DFT results

compound	symmetry	system	functional	remark	result
Hf4CN3	C2/m	Zr substituting for Hf (next to 1 C and 5 N), 25% Zr	r2SCAN	doubtful	a 10.71 angstrom; relative change in volume per atom 1.278 %
TaWS<sub>3</sub>Te	P3m1	N<sub>S</sub> center (site 3 of 3), 3.7% N	PBE+D3(BJ)	-	a 3.305 angstrom; cell parameter along the c axis 12.38 angstrom; average of the 3 shortest interatomic distances from the doping site 2.043 angstrom; relative change in volume per atom -0.253 %
Sc<sub>2</sub>InY<sub>2</sub>N<sub>5</sub>	Immm	-	PBEsol	-	a 3.303 angstrom; cell length b 4.671 angstrom; cell parameter along the c axis 16.52 angstrom; theoretical density 5.898 g/cm^3; mean distance to the closest neighbouring atom 2.290 angstrom; separation of the closest pair of atoms 2.245 angstrom
moissanite-6H (SiC)	-	vanadium dopant on a Si site (site 2 of 3), 1 in 24	PBE	-	a 3.101 angstrom; cell parameter along the c axis 15.23 angstrom; average of the 4 shortest interatomic distances from the doping site 1.965 angstrom; relative change in volume per atom 0.707 %
MoNiSi	-	(110)-oriented film, about 10 Å thick (on the ordered crystal's own axes)	PBE	-	a 3.963 angstrom; cell length b 5.604 angstrom; mean distance to the closest neighbouring atom 2.378 angstrom; vertical distance between the top and bottom atoms 7.972 angstrom
PtTe	R-3m	Sb<sub>Te</sub> center, 1 in 14	r2SCAN+D3(BJ)	-	a 3.958 angstrom; cell parameter along the c axis 20.07 angstrom; average of the 3 shortest interatomic distances from the doping site 2.600 angstrom; relative change in volume per atom -0.373 %
HgZnSeTe	P3m1	Sb<sub>Te</sub> center, 1 in 9	PBEsol	-	a 4.252 angstrom; cell parameter along the c axis 7.202 angstrom; average of the 4 shortest interatomic distances from the doping site 2.665 angstrom; relative change in volume per atom -0.529 %
GaSb	-	(10-10)-oriented film, about 8 Å thick	PBEsol	-	a 4.307 angstrom; cell length b 7.097 angstrom; mean distance to the closest neighbouring atom 2.612 angstrom; vertical distance between the top and bottom atoms 5.586 angstrom
CrTiCN	R3m	W<sub>Ti</sub> center, under +2% of biaxial strain in the (0001) plane, 14.3% W	PBEsol	not the ground state	a 3.019 angstrom; cell parameter along the c axis 14.05 angstrom; average of the 6 shortest interatomic distances from the doping site 2.127 angstrom; relative change in volume per atom 0.459 %
wurtzite SiGe	P63mc	-	r2SCAN	-	a 3.904 angstrom; cell parameter along the c axis 6.451 angstrom; theoretical density 3.928 g/cm^3; mean distance to the closest neighbouring atom 2.396 angstrom; closest contact distance among atoms other than hydrogen 2.396 angstrom
Si<sub>5</sub>C<sub>3</sub>Ge<sub>2</sub>	Cm	-	PBEsol	-	a 5.665 angstrom; cell length b 3.269 angstrom; cell parameter along the c axis 14.82 angstrom
BaCuZnAs<sub>2</sub>	I-4m2	-	PBE	-	a 4.170 angstrom; cell parameter along the c axis 12.75 angstrom
ordered CdS<sub>0.25</sub>Se<sub>0.75</sub>	Cm	-	PBEsol	-	a 15.72 angstrom; cell length b 4.257 angstrom; cell parameter along the c axis 7.374 angstrom
In<sub>6</sub>P<sub>5</sub>As	P1	S<sub>P</sub> center (site 4 of 5), 1 in 10	PBE	-	a 4.283 angstrom; cell length b 7.370 angstrom; cell parameter along the c axis 11.23 angstrom; average of the 4 shortest interatomic distances from the doping site 2.683 angstrom; relative change in volume per atom 1.557 %
La<sub>5</sub>Bi<sub>3</sub>	P6<sub>3</sub>/mcm	Sn<sub>Bi</sub> center, 8.33% Sn	PBEsol	-	a 9.596 angstrom; cell parameter along the c axis 6.605 angstrom; average of the 11 shortest interatomic distances from the doping site 3.493 angstrom; relative change in volume per atom -0.092 %
ZrNbMo<sub>2</sub>S<sub>8</sub>	P3m1	Sb<sub>Mo</sub> center (site 2 of 2), 1 in 6	PBE+D3(BJ)	-	a 3.337 angstrom; cell parameter along the c axis 23.81 angstrom; average of the 6 shortest interatomic distances from the doping site 2.641 angstrom; relative change in volume per atom 2.835 %